Calculated properties

Cu2Si3Sr3 in No. 63 | r²SCAN | mean Bader charge (Sr): 1.36 e | mean Bader charge (Cu): -0.53 e | mean Bader charge (Si): -1.00 e
AuC2PZr4 in No. 187 | r²SCAN | mean Bader charge (Zr): 1.81 e | mean Bader charge (Au): -1.38 e | mean Bader charge (C): -2.14 e | mean Bader charge (P): -1.57 e
AgCl8Mn2Tl3 in No. 164 | r2SCAN+U+rVV10 | mean Bader charge (Tl): 0.80 e | mean Bader charge (Ag): 0.64 e | mean Bader charge (Mn): 1.40 e | mean Bader charge (Cl): -0.73 e
MoNbW in No. 107 | r²SCAN | mean Bader charge (Nb): 0.68 e | mean Bader charge (W): -0.44 e | mean Bader charge (Mo): -0.24 e
C14H11LiO4 in No. 2 | r2SCAN+rVV10 | mean Bader charge (Li): 0.91 e | mean Bader charge (H): 0.12 e | mean Bader charge (C): 0.21 e | mean Bader charge (O): -1.30 e
Fr8CmO6 in No. 2 | r2SCAN+rVV10 | mean Bader charge (Fr): 0.74 e | mean Bader charge (Cm): 2.21 e | mean Bader charge (O): -1.35 e
GaIrLa in No. 189 | r²SCAN | mean Bader charge (La): 1.43 e | mean Bader charge (Ir): -1.56 e | mean Bader charge (Ga): 0.12 e
KNaLiI3 in P21/m | r2SCAN+rVV10 | mean Bader charge (K): 0.84 e | mean Bader charge (Na): 0.87 e | mean Bader charge (Li): 0.89 e | mean Bader charge (I): -0.86 e
Ce3Co11B4 in P6/mmm | r²SCAN | mean Bader charge (Ce): 1.33 e | mean Bader charge (Co): -0.19 e | mean Bader charge (B): -0.48 e
Li2BaSbH in Cmcm | r²SCAN | mean Bader charge (Li): 0.86 e | mean Bader charge (Ba): 1.31 e | mean Bader charge (Sb): -2.20 e | mean Bader charge (H): -0.83 e
Mo2NaO13P3 in No. 2 | r2SCAN+U | mean Bader charge (Na): 0.92 e | mean Bader charge (Mo): 2.72 e | mean Bader charge (P): 3.90 e | mean Bader charge (O): -1.39 e
ScTaPt2Sn2 in Pmn21 | r²SCAN | mean Bader charge (Sc): 1.64 e | mean Bader charge (Ta): 1.56 e | mean Bader charge (Pt): -1.88 e | mean Bader charge (Sn): 0.28 e
Pd4SnY3 in No. 6 | r²SCAN | mean Bader charge (Y): 1.68 e | mean Bader charge (Pd): -1.29 e | mean Bader charge (Sn): 0.12 e
YCo2CmO6 in No. 26 | r2SCAN+U | mean Bader charge (Y): 2.25 e | mean Bader charge (Co): 1.53 e | mean Bader charge (Cm): 2.13 e | mean Bader charge (O): -1.24 e
BCNiZr in No. 129 | r²SCAN | mean Bader charge (Zr): 2.00 e | mean Bader charge (Ni): -0.17 e | mean Bader charge (B): 0.41 e | mean Bader charge (C): -2.25 e
Cl2K2ORb2 in No. 139 | r2SCAN+rVV10 | mean Bader charge (Rb): 0.82 e | mean Bader charge (K): 0.80 e | mean Bader charge (O): -1.51 e | mean Bader charge (Cl): -0.87 e
YPt2Cu3 in P6/mmm | r²SCAN | mean Bader charge (Y): 1.84 e | mean Bader charge (Pt): -0.95 e | mean Bader charge (Cu): 0.02 e
Cl8CrIn3Tl3 in No. 12 | r2SCAN+U+rVV10 | mean Bader charge (Tl): 0.73 e | mean Bader charge (In): 0.79 e | mean Bader charge (Cr): 1.40 e | mean Bader charge (Cl): -0.75 e
AgBaF7Mg in No. 14 | r²SCAN | mean Bader charge (Ag): 1.58 e | mean Bader charge (Ba): 1.77 e | mean Bader charge (Mg): 1.79 e | mean Bader charge (F): -0.73 e
Ag4Al in No. 198 | r²SCAN | mean Bader charge (Ag): -0.32 e | mean Bader charge (Al): 1.28 e
La2Pt3ZnGa4 in P-4m2 | r²SCAN | mean Bader charge (La): 1.64 e | mean Bader charge (Pt): -1.44 e | mean Bader charge (Zn): -0.03 e | mean Bader charge (Ga): 0.27 e
Au2Sr3Zn4 in No. 12 | r²SCAN | mean Bader charge (Sr): 1.39 e | mean Bader charge (Au): -1.32 e | mean Bader charge (Zn): -0.38 e
ZrPd2P2 in P-3m1 | r²SCAN | mean Bader charge (Zr): 1.76 e | mean Bader charge (Pd): -0.13 e | mean Bader charge (P): -0.75 e
FeHgO6Pu in No. 163 | r2SCAN+U | mean Bader charge (Hg): 1.26 e | mean Bader charge (Fe): 1.92 e | mean Bader charge (Pu): 2.74 e | mean Bader charge (O): -0.99 e